DFT results

formula, system, functional, remark, result
the aqueous cleavage of the Si-O bond of Si(OH)3-OSiH3 (a cluster model of SiO2) by F⁻, "1 further explicit water, etchant at 1 mol/L, associative path", r2SCAN-D4/SMD//B3LYP-D4, "this method missed its lab check; the change with temperature is unreliable; with so few waters the separated reactants lie too high, so the etchant seems too reactive", "log10 of the Eyring rate per bond in s⁻¹ (80 °C, 1 mol/L of etchant) 7.2"
isolated Rb⁰–Ag⁰ atom pair, "lowest-energy state found, with respect to the isolated atoms", scalar-relativistic ωB97M-V, not checked against measurements, interaction energy (0.7 Å apart) 867.8 eV; interaction energy (0.8 Å apart) 530.7 eV; interaction energy (0.9 Å apart) 322.9 eV; interaction energy (1 Å apart) 199.5 eV; interaction energy (1.1 Å apart) 126.4 eV; interaction energy (1.2 Å apart) 81.89 eV